HSE06 on r²SCAN+rVV10 geometries run on slab model of the monoclinic Hf0.5Zr0.5O2 (100) surface (P21/c, free-standing, 6 cation layers), alternately stacked Hf and Zr planes, 2 F replacing one O at a coverage of 1 substitution(s) per 27 Å² cell on each face (remark: this method missed its lab check; the k-mesh can miss a band edge) finished: bulk-referenced ionization potential (average of the two surfaces) = 9.86 eV